| Compound | Case | Method | Remark | Result |
|---|---|---|---|---|
| N-on-O substitutional defect near the amorphous HfO2/amorphous In3GaZn2O8 heterointerface | mixed In/Zn coordination (3 In, 1 Zn), 2.6 Å inside a-In3GaZn2O8 from interface 1 | r2SCAN | one site in one model; the glass itself may hold the carrier; includes a wider rearrangement of the stack; not converged with the cell's size; its depth differs with its charge; the same calculation in HSE06 missed its lab check | transition level above valence band of amorphous In3GaZn2O8 (+5/+4) 0.60 eV; transition level above valence band of amorphous In3GaZn2O8 (+4/-1) 0.84 eV |
| interstitial oxygen near the interface between amorphous Al2O3 and the underlying amorphous In3GaZn2O8 | 2.6 Å from interface 2 on the a-In3GaZn2O8 side, q = +1: 1 O + 1 Zn neighbours, q = -2: 1 Ga + 1 In + 1 Zn neighbours | TASK | one site in one model; the glass itself may hold the carrier; its depth differs with its charge; the same calculation in HSE06 missed its lab check | transition level above valence band of amorphous In3GaZn2O8 (0/-2) 0.48 eV |